Calculated properties

Q: What does HSE06 on r2SCAN geometries give for an In atom (neighbours O at 2.06, 2.08, 2.19 and 2.27 Å; H at 1.85 Å; nearest metal In at 3.13 Å; 1.85 Å from the defect) at an O vacancy holding two H (charge +2; as one H on metal and a hydroxyl; the missing O was bonded to 2 In and 1 Zn; nearest metals In at 2.0 Å, In at 2.3 Å, Zn at 2.7 Å, Ga at 3.4 Å and Ga at 3.6 Å) in non-crystalline InGaZnO$_{4}$ (remark: such values missed their lab check, which had only other elements; a learned potential made the glass; the structure isn't a minimum in HSE06)?
A: The ¹¹⁵In NQCC (C_Q) is -173 MHz and the electric field gradient asymmetry parameter is 0.47.